Simulation summary

[r2SCAN+rVV10] KAgPS3 [C2/m]: splitting of the top two valence bands = 0.45 eV
[r2SCAN] CaGdNi2P2 [No. 194]: closest Ni–P contact distance = 2.23 Å, closest Gd–Ni contact distance = 2.96 Å, closest Ca–P contact distance = 3.03 Å
[r2SCAN] MgAu4Zn3 [No. 123]: ε_1 at 633 nm = -15, optical dielectric constant (imaginary part, 633 nm) = 16
[r2SCAN+rVV10] C6H24F2N12O10P2 [No. 1]: distance to the convex hull = 30 meV atom⁻¹, E_coh = 4.38 eV/atom, ρ_calc = 1.77 g/cm³